Computed values

compound  symmetry  system  functional  result
SnCdPbTe3  P3m1, no. 156  +3.6% biaxial strain in the (0001) plane  DFT-r2SCAN  strain energy 15.97 meV atom⁻¹; average in-plane normal stress (+ tensile, − compressive) 2.195 GPa
Ni4Co  I4/m, no. 87  +1.5% shear strain between [110] and [001]  DFT-PBEsol  magnetic moment 0.83 μB/atom
Cu2USr2S5  C2/m, no. 12  -  DFT-HSE06  computed band gap 1.51 eV
Ge3SeTe2  Pmmn, no. 59  -1.2% uniaxial strain along [100]  PET-OMat-S (machine-learned potential)  cell volume per atom 26.3 Å3/atom
Ag2RaSiTe4  I222, no. 23  -  mBEEF  CBM effective mass 0.37 m_0
USrCa2O6  R-3, no. 148  -  MACE-MPA-0 (machine-learned potential)  ΔHf -3.27 eV per atom
Ag3NiCo4  R-3m, no. 166  -  EAM (force field)  cell volume per atom 13.6 Å3/atom
MgZr4Co5  P4/mmm  -  EAM (force field)  elastic tensor component C44 71.19 GPa; isotropic Poisson ratio (VRH) 0.349; aggregate compressional wave velocity VP 4.907 km/s; polycrystalline transverse sound velocity 2.365 km/s; elastic Debye temperature θD 312.3 K